Si (Fd-3m) with Cd on 1.56% of the Si sites (7.7×10²⁰ cm⁻³), periodic array of neutral dopants, at the undoped r2SCAN lattice, no spin-orbit coupling by LAK on r²SCAN geometries (remark: not checked against measurements; its carriers are neither clearly free nor bound) -> conduction-band shift ΔEc relative to the undoped crystal, aligned at the host cores 0.071 eV, unfolded spectral weight of the conduction band minimum 97 %, atom-projected weight of Cd at the conduction band edge EC 1.4 %, energy of the minority-spin conduction band edge relative to the majority-spin edge 0.017 eV
Si3Ge in the P-4m2 structure with 2.08% substitution of Si by Mg (7.5×10²⁰ cm⁻³), ordered alloy host, neutral periodic dopants, site surrounded by 2 Si and 2 Ge, undoped r2SCAN lattice kept, Wyckoff site symmetry mm2, no SOC by HSE06 on r²SCAN geometries (remark: not checked against measurements; its carriers are neither clearly free nor bound) -> conduction-band shift ΔEc relative to the undoped crystal, aligned at the host cores 0.062 eV, unfolded spectral weight of the conduction band minimum 93 %, atom-projected weight of Mg at the conduction band edge EC 0.6 %
2H-MoS2 (P63/mmc) with a substitutional Ge_S density of 7.7×10²⁰ cm⁻³ (2.08% of the S sublattice), periodically doped bulk layered solid, neutral dopants, cell held at the pristine r2SCAN+rVV10 size and shape, no spin-orbit interaction by LAK on r²SCAN+rVV10 geometries (remark: not checked against measurements) -> conduction-band shift ΔEc relative to the undoped crystal, aligned at the host cores 0.010 eV, unfolded spectral weight of the conduction band minimum 94 %, atom-projected weight of Ge at the conduction band edge EC 0.2 %
bulk CdTe (F-43m) in which 1.56% of the tellurium sites are occupied by antimony (impurity density 2.3×10²⁰ cm⁻³), non-SOC calculation, ordered array of charge-neutral dopants, undoped r2SCAN+rVV10 cell parameters by TASK on r²SCAN geometries (remark: not checked against measurements; its carriers are neither clearly free nor bound) -> conduction-band shift ΔEc relative to the undoped crystal, aligned at the host cores 0.027 eV, unfolded spectral weight of the conduction band minimum 100 %, atom-projected weight of Sb at the conduction band edge EC 0.6 %